Formula  Symmetry  Case  Functional  Remark  Result
InGaZnO4 (amorphous)  -  O atom (bonded to 1 In and 3 Zn; 3.98 Å from the defect) at an O vacancy (charge +2; the missing O was bonded to 2 In and 2 Zn; nearest metals Zn at 2.2 Å, In at 2.3 Å, In at 2.4 Å, Zn at 2.5 Å and Zn at 3.4 Å)  DFT (r2SCAN)  such values missed their lab check; a learned potential made the glass  ¹⁷O quadrupole coupling C_Q (eQV_zz/h) 3.36 MHz; quadrupole asymmetry parameter η 0.63
aluminum (Al)  Fm-3m  (111) cleavage through a layer of substitutional Y on Al sites, yttrium sheet concentration 3.63/nm², equivalent to 1 in every 4 primitive planar cells, neutral supercell, split at an interlayer distance of 2.30 Å and then relaxed, Y on the exposed face  DFT (r2SCAN)  -  net Bader charge of yttrium 1.28 e; minimum Y-Al distance 2.899 Å; Y height above the topmost host atom 0.67 Å
surface-hydroxylated m-HfO2(-111) (2.3 OH_t and 2.3 OH_br per nm²)  -  C atom (bonded to H, 2 C and Ru; one of 4 alike) of intact adsorbed tricarbonyl(1,3-cyclohexadiene)ruthenium, adsorption density 0.76 nm⁻²  r²SCAN+rVV10  -  carbon–hydrogen bond length 1.09 Å; shortest C–C bond length 1.43 Å; longest C–C bond 1.51 Å; carbon–ruthenium bond length 2.23 Å; height along the surface normal, measured from the adsorbate-free slab's topmost heavy atom 3.7 Å
Al0.67Sc0.33N (wurtzite), Lu content 2.08% of cation sites  -  zero stress, one Al31Sc16LuN48 special quasirandom structure (SQS), single-domain  DFT-LDA  not checked against measurements  piezoelectric coefficient e33 2.90 C m⁻²; piezoelectric coefficient e31 -0.81 C m⁻²; piezoelectric coefficient e15 -0.25 C m⁻²; effective e31 of a clamped film -3.09 C m⁻²